DFT results

HfIrGe (100) surface (#62), 6.5-Å-thick slab | DFT-HSE06 (remark: doubtful: it includes the strain energy of another functional's geometry) | surface energy σ: 2.0 J/m^2
SnSi6C (010) surface (#8), 3.6-Å-thick slab | DFT (LDA) (remark: doubtful: it includes the strain energy of another functional's geometry) | surface energy σ: 1.0 J/m^2